clean copper (111) surface, ordered monolayer of the phosphonic acid C4H11O3P (R-PO(OH)2 → RPO3H* + ½ H2, R = butyl), 3.64 molecules per nm², 1 per cell by rev-vdW-DF2 → number of tail bonds in the gauche conformation 0 per cell, average number of bonds formed with the substrate 3 per molecule, average adsorbate–substrate bond length d(O–Cu) 2.16 angstrom
surface-hydroxylated alpha-Al₂O₃(0001) with bridged OH groups at an areal density of 15.3 nm⁻², ordered monolayer of the silanetriol C12H28O3Si (O-H* + R-Si(OH)3 → O-Si(OH)2R* + H2O, R = dodecyl), 5.11 molecules per nm², 1 per cell by rev-vdW-DF2 (remark: the silanes aren't cross-linked) → number of tail bonds in the gauche conformation 0 per cell, average number of bonds formed with the substrate 1 per molecule, distance from the adsorbed molecule's Si to the surface O it is bonded to 1.66 angstrom